DFT results

monoclinic Rb3Hg3Cd (space group C2/m)
functional: r²SCAN
volume: 39.4 Å³/atom

monoclinic Re2Si (space group C2/m)
functional: r²SCAN
volume: 13.8 Å³/atom

orthorhombic Li2Co2Rh2Ga5 (space group Cmcm)
functional: GGA-PBEsol
volume: 12.8 Å³/atom

tetragonal TlAgS2 (space group I-4m2)
functional: r²SCAN
volume: 24.1 Å³/atom

monoclinic Ca3ZrO5 (space group C2/m)
functional: r²SCAN
volume: 14.9 Å³/atom

TiSn2As4 (space group P3m1)
functional: r2SCAN+rVV10
volume: 21.7 Å³/atom

Au4S (space group P-1)
functional: r2SCAN+rVV10
volume: 19.1 Å³/atom

tetragonal BeB2O4 (space group I-42d)
functional: r²SCAN
volume: 6.5 Å³/atom

orthorhombic tricobalt carbide (space group Pnma)
functional: r²SCAN
volume: 9.0 Å³/atom

MgGe2Se5 (space group Pnma)
functional: r2SCAN+rVV10
volume: 26.2 Å³/atom

rhombohedral Ba2Sr6Ti5Re3O24 (space group R-3)
functional: r2SCAN+U
volume: 12.4 Å³/atom

WCu3As4 (space group P-6m2)
functional: r2SCAN+rVV10
volume: 16.2 Å³/atom

HgSn2 (space group P6/mmm), no spin
functional: r²SCAN
volume: 26.9 Å³/atom

hexagonal Ti6MnSn2 (space group P-62m)
functional: r²SCAN
volume: 17.6 Å³/atom

Ni4Si3 (space group Pmc21)
functional: r²SCAN
volume: 11.4 Å³/atom

triclinic TaNb2O5 (space group P-1)
functional: r²SCAN
volume: 13.1 Å³/atom